{"compound": "Nb3B3C", "space_group": "Cmcm", "method": "r2SCAN", "magnetic moment per atom [μB per atom]": 0.00}
{"compound": "Li2EuSiO4", "space_group": "I-42m", "method": "r²SCAN+rVV10", "magnetic moment per atom [μB per atom]": 0.88}
{"compound": "NiFe2F8", "space_group": "C2/m", "method": "r²SCAN+U", "magnetic moment per atom [μB per atom]": 0.73}
{"compound": "Cu2MnFeS4", "space_group": "Pmn21", "method": "r2SCAN", "magnetic moment per atom [μB per atom]": 0.02}